DFT results

At the AM05 level, a neutral Mg vacancy (11-fold site) in Mg4Au2Sn (space group R-3m) (28-atom cell) shows an electronic DOS in a window of about ±0.4 eV centered on the Fermi energy of 0.357 states/eV per atom.
At the optB86b-vdW level, titanium incorporated on the calcium sublattice (Ti_Ca) in Ca2MgAg4Al3 (space group P-4m2, #115) (25% Ti-doped) shows an electronic DOS in a window of about ±0.4 eV centered on the Fermi energy of 0.498 states/eV per atom, a spin polarisation near the Fermi level of 0.35 %, a total spin moment ms of the cell of 0.319 μ_B and a maximum local spin moment of 0.238 μ_B.
According to GGA-PBEsol, LaYZn2In2 (space group P-3m1, #164) has a min. optical phonon freq. at Γ (imag. as negative) of -66.42 1/cm.
According to r2SCAN meta-GGA, the (110) surface of BaCaZn (space group C2/m, #12) (8.5 Å slab) has a work function of 2.2 eV.
At the HSE06 hybrid DFT level, selenium incorporated on the sulfur sublattice (Se_S) in Sr2SnO2S2 (space group C2/m, #12) (1/8 substitution) (remark: doubtful: it includes the strain energy of another functional's geometry) shows a ΔE_sub of 0.1 eV.
At the HISS level, nickel incorporated on the palladium sublattice (Ni_Pd) (site 3 of 3) in Pt3Pd5 (space group R-3m, #166) (1/20 substitution) (remark: doubtful: the cells may be in different spin or electronic states, so their differences needn't come from the stated change) shows an electronic DOS in a window of about ±0.4 eV centered on the Fermi energy of 0.408 states/eV per atom.
At the GGA-PBEsol level, a neutral nitrogen-site vacancy (V_N) (site 1 of 3) in SrCa2WN4 (space group Pmn21, #31) (supercell size: 32 atoms) shows a total spin moment ms of the cell of 1 μ_B and a maximum local spin moment of 0.040 μ_B.
According to r2SCAN meta-GGA, the (111) surface of Y2FeGa6 (space group Fm-3m, #225) (9.9 Å slab) has a calculated band gap of 0.0 eV.
According to HSE06 hybrid DFT, the (10-10) surface of AuCoS2 (space group R-3m, #166) (4.8 Å slab) (remark: doubtful) has a magnetic moment per atom of 0.1 Bohr magnetons per atom.
According to HSE06 hybrid DFT, the (010) surface of HgGa2Se2 (space group C2/m, #12) (5.6 Å slab) has an ionization potential (IP) of 5.4 eV.
At the GGA-PBEsol level, Nb substituting for Ti (site 2 of 3) in Ti5Ru6Zn (space group C2/m) (1 in 10) shows a cell parameter a of 7.475 Å, a lattice parameter b of 12.84 Å, a c of 4.301 Å, a mean dopant–neighbour distance over the 14 closest atoms of 2.822 Å and a relative variation of the volume per atom of 0.902 %.
According to r2SCAN meta-GGA, niobium incorporated on the titanium sublattice (Nb_Ti) in TiRhCu4 (space group F-43m, #216) (1/4 substitution) has an electronic DOS in a window of about ±0.4 eV centered on the Fermi energy of 0.559 states/eV per atom.